[r²SCAN+U] AcNpO₄ [C2/c, No. 15]: Np local moment = 1.81 Bohr magnetons
[DFT-r2SCAN] FeNi₁₂Si₃ [P4/mmm, No. 123]: Fe local moment = 3.24 Bohr magnetons
[DFT-r2SCAN] CaScSn [P4/nmm, No. 129]: Ca local moment = 0.08 Bohr magnetons, Sc local moment = 0.51 Bohr magnetons, Sn local moment = -0.04 Bohr magnetons
[r²SCAN+rVV10] NaPbNpBr₆ [P3̄1c, No. 163]: Np local moment = 3.76 Bohr magnetons
[r²SCAN+rVV10] RbNpS₂ [R3̄m, No. 166]: Np local moment = 3.68 Bohr magnetons, S local moment = -0.03 Bohr magnetons
[DFT-r2SCAN] Fe₂Ni₂PdPt₂ [C2/m, No. 12]: Fe local moment = 3.24 Bohr magnetons, Ni local moment = 0.85 Bohr magnetons, Pd local moment = 0.29 Bohr magnetons, Pt local moment = 0.39 Bohr magnetons
[r²SCAN+rVV10] Li2MnUTe4 [P2/m]: Mn local moment = 4.48 Bohr magnetons, U local moment = 2.27 Bohr magnetons
[r²SCAN+rVV10] TiMoBi [Cmcm, No. 63]: Ti local moment = 0.16 Bohr magnetons
[DFT-r2SCAN] Co₃Ni [C2/m, No. 12]: Ni local moment = 0.76 Bohr magnetons
[r²SCAN+U+rVV10] KIn2TiBr6 [P-1]: Ti local moment = 0.88 Bohr magnetons
[r²SCAN+rVV10] C₁₆H₁₄Ag₂CuN₆ [C2/c, No. 15]: Cu local moment = 0.67 Bohr magnetons
[DFT-r2SCAN] Hf₃VFe₈ [R3m, No. 160]: V local moment = -2.25 Bohr magnetons
[r²SCAN+rVV10] Rb₂ReS₄ [Pnma, No. 62]: Re local moment = 0.45 Bohr magnetons
[DFT-r2SCAN] EuSnF₇ [P2₁, No. 4]: Eu local moment = 5.86 Bohr magnetons
[DFT-r2SCAN] NaEuCoH6 [F-43m]: Eu local moment = 6.64 Bohr magnetons, Co local moment = 0.11 Bohr magnetons
[DFT-r2SCAN] Fe₂CoPt₂ [C2/m, No. 12]: Fe local moment = 3.22 Bohr magnetons, Co local moment = 2.01 Bohr magnetons, Pt local moment = 0.37 Bohr magnetons